First-principles data

compound & symmetry & case & theory & result \\
\hline
CuZn2AlS4 & I-42m & (101) facet & r²SCAN & adsorption energy of intact H2 (r²SCAN) -0.11 eV \\
HfTaC2 & R-3m & (10-14) facet, slab: large & r²SCAN & r²SCAN adsorption energy of C 3.22 eV; r²SCAN adsorption energy of F -1.47 eV; E_ads(C) − E_ads(F) (r2SCAN) 4.68 eV \\
Mo2BC & Cmcm & - & r²SCAN & volume 10.3 Å³ per atom \\
normal spinel Li2ZnCl4 & - & hydrogen interstitial & the study of a defect (r2SCAN, against HSE06's band edges) & defect formation energy for a midgap Fermi level, minimized over the allowed atomic chemical potentials 1.80 eV \\
Mg2Pt2Ga & P-3m1 & (01-11) surface, slab: large & BEEF-vdW, on RPBE's structures & H adsorption energy (BEEF-vdW) -0.16 eV; E_ads of CO (BEEF-vdW) -0.74 eV; ΔΔE_ads(H − CO) from DFT with BEEF-vdW 0.58 eV \\
ordered AgGa0.5Al0.5Se2 & I-4 & - & an optimally tuned hybrid (PBE-based, with a spin-orbit correction) & calculated band gap indirectness (E_dir − E_g) from the optimally tuned hybrid 0.00 eV \\
LiSnTe2 & R-3m & elements: metals & r²SCAN & lowest energy change on exchanging the positions of two dissimilar atoms 0.12 eV \\
AgMgCdInTe4 & I-4 & - & r2SCAN+rVV10 & magnetization M 0.00 μB/atom \\
Sc3SnN & Pm-3m & - & r²SCAN & formation enthalpy -1.29 eV atom⁻¹ \\
β-GeS2 & - & vanadium atom occupying a germanium lattice site & the study of a defect (r2SCAN+rVV10, against HSE06's band edges) & defect formation energy for a midgap Fermi level, minimized over the allowed atomic chemical potentials 0.87 eV \\
Ca2CdAs2 & Cmc21 & (130) facet & r2SCAN+rVV10 & E_surf 0.85 J/m^2 \\
Ti5Se4 & I4/m & (110) facet & r²SCAN & adsorption energy of intact H2 (r²SCAN) -0.21 eV \\